orthorhombic ordered Hf1.5Zr1.5Ni (space group Amm2) by DFT (r2SCAN) -> energy of formation -0.23 eV/atom
LiAgF6 (space group P-31c) by r2SCAN+rVV10 -> volume 12.6 Å³/atom